Calculated properties

According to r2SCAN+U+rVV10, LiMnRuBr$_{6}$ [P$\bar{3}$1c, trigonal] has a calculated smallest direct gap of 0.51 eV.
When CaS (Fm-3m) is measured, the density is 2.58 g/cm³ (oldhamite, cubic) and the cohesive energy is 925 kJ/mol (heats of formation). At the r2SCAN+rVV10 level, rock salt calcium monosulfide [Fm$\bar{3}$m, cubic] shows a ρ$_{calc}$ of 2.62 g/cm³, an E$_{compound}$ − E$_{competing}$ phases of -399 meV per atom and a cohesive energy of the solid of 5.13 eV per atom.